First-principles data

Calculations on In2(SO4)3·5H2O in P-1 with hybrid DFT (HSE06) yield a theoretical band-gap energy of 6.33 eV.
Calculations on CoMnPtTi in F-43m with DFT (r2SCAN) yield a theoretical band-gap energy of 0.00 eV.